Compound	Space group	System	Method	Result
Li2Pd(OH)6	P-3	-	HSE06	calculated min. direct gap 3.92 eV
(110)-oriented ScHg2Sn surface	I4/mmm	-	r2SCAN+rVV10	γ_surf 0.82 J m⁻²
Al2CS	P-3m1	-	r2SCAN+rVV10	mean atomic volume 15.4 Å^3/atom
SrSn2O5	C2/c	-	r²SCAN	net magnetization 0.00 μB/atom
Ca2Ru3O8	C2/m	-	r²SCAN	mean atomic volume 12.8 Å^3/atom
FePd2Cu	P4/mmm	double counting: fixed, kelvin: 600	r2SCAN+DMFT at 600 K with a fixed double counting	magnetic-ion character at the poorer band edge in DMFT, set to 0 if gapless or if a wide band determines the gap 0.00 %
TiMnAuP	Pm	-	r2SCAN+rVV10	net magnetization 0.60 μB/atom
CuZnNiO3	P-1	-	r2SCAN+U	calculated min. direct gap 0.54 eV